Sr2NiO4(001) surface (space group Pbam) (spin polarization neglected) was studied in r²SCAN (remark: perhaps lowered by a distortion), where its surface energy per unit area equals 0.78 J m⁻².

Zr5CN4(201) surface (space group C2/m) was studied in r²SCAN, where its surface energy per unit area equals 1.97 J m⁻².

Cr2GeO6(100) surface (space group Cmmm) was studied in r²SCAN, where its surface energy per unit area equals 1.07 J m⁻².

Within r²SCAN, A15 Mo3Ir(211) surface is found to have a surface energy per unit area of 2.96 J m⁻².

Within r2SCAN+rVV10, RhZn2Ga(001) surface (space group Cmme) is found to have a surface energy per unit area of 1.58 J m⁻².

The (021) surface of CsRb3Cd4Cl12 (space group Pm) was studied in r2SCAN+rVV10, where its surface energy per unit area equals 0.36 J m⁻².

ordered MnCoNiSn0.5Ge0.5(100) surface (space group Pmmm) was studied in r²SCAN, where its surface energy per unit area equals 1.74 J m⁻².

Within r²SCAN, ZnBeTe2(110) surface (space group Cmmm) is found to have a surface energy per unit area of 0.22 J m⁻².

Within r²SCAN, ordered Ge0.2Si0.8C(20-1) surface (space group P21) is found to have a surface energy per unit area of 2.49 J m⁻².

Within r²SCAN, K3SbO(011) surface (space group P1) is found to have a surface energy per unit area of 0.25 J m⁻².

The (221) surface of Zn4Be3Si3O12 (space group P-43n) was studied in r²SCAN (remark: may be polar), where its surface energy per unit area equals 1.10 J m⁻².

CsThCuPo3(023) surface (space group Cmcm) was studied in r2SCAN+rVV10, where its surface energy per unit area equals 0.42 J m⁻².

LaPd5Hg2(114) surface (space group I4/mmm) was studied in r²SCAN, where its surface energy per unit area equals 0.93 J m⁻².

Within r2SCAN+rVV10, the (001) surface of YScSe3 (space group Fddd) is found to have a surface energy per unit area of 0.68 J m⁻².

Within r²SCAN, Ca2CoTaO6(111) surface (space group P21/c) (spin polarization neglected) is found to have a surface energy per unit area of 1.67 J m⁻².

Within r2SCAN+U, Sr3CuO2(O2)2(100) surface (space group P21/c) is found to have a surface energy per unit area of 0.49 J m⁻².

Within r²SCAN, ordered V3Ge0.5Si0.5(312) surface (space group Pm-3) is found to have a surface energy per unit area of 2.50 J m⁻².

The (021) surface of Ba16HgPt7O24 (space group Amm2) was studied in r²SCAN (remark: may be polar), where its surface energy per unit area equals 0.71 J m⁻².

Within r²SCAN, RuIrSiP(011) surface (space group P21/c) is found to have a surface energy per unit area of 1.78 J m⁻².

Within r2SCAN+rVV10, ordered MgTe0.8Se0.2(11-26) surface (space group R3m) is found to have a surface energy per unit area of 0.61 J m⁻².

La2OsC(110) surface (space group P4/mbm) was studied in r²SCAN, where its surface energy per unit area equals 0.80 J m⁻².

Within r2SCAN+rVV10, chalcopyrite CGSe(101) surface is found to have a surface energy per unit area of 0.62 J m⁻².

The (010) surface of Hg2ZnSe3 (space group Cc) was studied in r2SCAN+rVV10, where its surface energy per unit area equals 0.37 J m⁻².

Within r²SCAN, Hf9Ta7N24(10-2) surface (space group Pm) is found to have a surface energy per unit area of 1.80 J m⁻².

Ti5Fe2Ru8Sn2Si3(01-12) surface (space group R-3m) was studied in r2SCAN+rVV10, where its surface energy per unit area equals 2.95 J m⁻².

Rb2Sn2O3(210) surface (space group I213) was studied in r²SCAN, where its surface energy per unit area equals 0.51 J m⁻².

Ta29AsN50(111) surface (space group Amm2) was studied in r²SCAN (remark: may be polar), where its surface energy per unit area equals 1.71 J m⁻².

Ca4IrGa12(111) surface (space group Im-3m) was studied in r²SCAN, where its surface energy per unit area equals 0.89 J m⁻².

Within r2SCAN+U, Cu3Sn2Ta2O12(111) surface (space group Pn-3) (remark: may be polar) is found to have a surface energy per unit area of 1.73 J m⁻².

Within r²SCAN, Pt4Cu(101) surface (space group I4/m) is found to have a surface energy per unit area of 1.98 J m⁻².

Within r²SCAN, PtSi2(111) surface (space group Cmce) is found to have a surface energy per unit area of 0.70 J m⁻².

Within r²SCAN, AlHfF7(010) surface (space group P21/c) is found to have a surface energy per unit area of 0.86 J m⁻².